First-principles data

| formula | case | method | remark | isotropic ²⁷Al hyperfine coupling a [MHz] | axial ²⁷Al hyperfine coupling b (A∥ = a + 2b) [MHz] |
|---|---|---|---|---|---|
| w-aluminium nitride | hafnium incorporated on the aluminum sublattice paired with a vacancy on the nitrogen sublattice (HfAl–VN), charge +1, spin 1/2, about Cs symmetry, nucleus: Al with 3 N at 1.88 to 1.91 Å, 3.01 Å from the atom with the most spin, mean of 2 alike | DD-PBE0 on HSE06 geometries | the isotropic part lacks core polarization | 143 | 13.6 |